{"formula": "NiPtCuAl", "sg": "Pmmm", "xc": "AM05", "remark": "doubtful", "mean carrier speed at the Fermi energy [10⁵ m/s]": 4.336}
{"formula": "Sc2RuNi", "sg": "P4/mmm", "xc": "vdW-DF-cx", "remark": "doubtful", "mean carrier speed at the Fermi energy [10⁵ m/s]": 3.867}
{"formula": "InAlSn2", "sg": "P4/mmm", "xc": "r2SCAN-L", "remark": "doubtful", "mean carrier speed at the Fermi energy [10⁵ m/s]": 10.25}
{"formula": "IrPt3", "sg": "P4/mmm", "xc": "PBEsol+SOC", "remark": "doubtful", "mean carrier speed at the Fermi energy [10⁵ m/s]": 2.943}
{"formula": "TiCuZnIn", "sg": "F-43m", "xc": "BEEF-vdW", "mean carrier speed at the Fermi energy [10⁵ m/s]": 2.707}
{"formula": "GaSn", "sg": "P-6m2", "xc": "rMS-RPBEl", "remark": "doubtful", "mean carrier speed at the Fermi energy [10⁵ m/s]": 13.17}
{"formula": "hcp barium", "sg": "P6_3/mmc", "case": "initial structure: hcp", "xc": "DFT (r2SCAN)", "remark": "doubtful", "mean carrier speed at the Fermi energy [10⁵ m/s]": 2.397}
{"formula": "CaLa2Zn", "sg": "P4/mmm", "case": "(100) biaxial strain, ε = -1.6%", "xc": "DFT-PBEsol", "remark": "doubtful", "mean carrier speed at the Fermi energy [10⁵ m/s]": 2.444}
{"formula": "ZrGa2", "sg": "P6/mmm", "case": "sheared by +3% between the [0001] and [11-20] axes", "xc": "DFT (r2SCAN)", "remark": "doubtful", "mean carrier speed at the Fermi energy [10⁵ m/s]": 4.761}
{"formula": "ScMgAu2", "sg": "P4/mmm", "xc": "DFT-PBEsol", "remark": "doubtful", "mean carrier speed at the Fermi energy [10⁵ m/s]": 6.410}
{"formula": "RuCu3", "sg": "Cmmm", "xc": "optB86b-vdW", "remark": "doubtful", "mean carrier speed at the Fermi energy [10⁵ m/s]": 5.484}
{"formula": "MoAu", "sg": "Pmmn", "case": "with the lattice vectors of TaAu", "xc": "DFT (r2SCAN)", "remark": "doubtful", "mean carrier speed at the Fermi energy [10⁵ m/s]": 3.721}
{"formula": "LaBr2", "sg": "R3m", "xc": "vdW-DF-cx", "mean carrier speed at the Fermi energy [10⁵ m/s]": 1.197}
{"formula": "LaHf2Ni", "sg": "P4/mmm", "xc": "r2SCAN+rVV10", "remark": "doubtful", "mean carrier speed at the Fermi energy [10⁵ m/s]": 2.917}
{"formula": "CaZnSi2", "sg": "R-3m", "xc": "DFT-PBEsol", "mean carrier speed at the Fermi energy [10⁵ m/s]": 7.096, "intraband plasma frequency ωp (isotropic average) [eV]": 6.334, "unscreened plasma energy in the basal plane [eV]": 7.370, "bare c-axis plasma frequency ωp,c [eV]": 3.426, "direction-averaged resistivity scaling figure of merit (ρ0λ) [10⁻¹⁶ Ω m²]": 11.20, "basal-plane ρλ [10⁻¹⁶ Ω m²]": 8.517}
{"formula": "LaAlSn", "sg": "P-6m2", "xc": "DFT-PBEsol", "remark": "doubtful", "mean carrier speed at the Fermi energy [10⁵ m/s]": 3.767}
{"formula": "WPd2In", "sg": "P4/mmm", "xc": "DFT (r2SCAN)", "remark": "doubtful", "mean carrier speed at the Fermi energy [10⁵ m/s]": 4.752}
{"formula": "OsSi2", "sg": "P4/mmm", "xc": "MS2", "remark": "doubtful", "mean carrier speed at the Fermi energy [10⁵ m/s]": 4.388}
{"formula": "InAl2", "sg": "I4/mmm", "xc": "hybrid DFT (HSE06)", "remark": "doubtful", "mean carrier speed at the Fermi energy [10⁵ m/s]": 12.56}
{"formula": "Nb2MoZn", "sg": "P4/mmm", "case": "-2.25% uniaxial strain along [110]", "xc": "rSCAN", "remark": "doubtful", "mean carrier speed at the Fermi energy [10⁵ m/s]": 4.320}
{"formula": "BaZn3", "sg": "P4/mmm", "xc": "LDA+SOC", "remark": "doubtful", "mean carrier speed at the Fermi energy [10⁵ m/s]": 5.070}
{"formula": "SrCaZnGa", "sg": "F-43m", "xc": "HSEsol", "remark": "doubtful", "mean carrier speed at the Fermi energy [10⁵ m/s]": 7.425}
{"formula": "TiMo2Ru", "sg": "F-43m", "case": "external pressure of 9 GPa", "xc": "DFT (r2SCAN)", "mean carrier speed at the Fermi energy [10⁵ m/s]": 3.459}
{"formula": "InSnSb2", "sg": "R-3m", "xc": "OFR2", "mean carrier speed at the Fermi energy [10⁵ m/s]": 9.569}